Computed values

Within MACE-MPA-0 (machine-learned potential), HgFeRh4Al2 [P4/mmm] is found to have a B_0 of 188 GPa.
Within HSE06 hybrid DFT, hexagonal Ba2PtIrSb2 (barium platinum iridium antimonide) [#187] is found to have a B_0 of 67 GPa.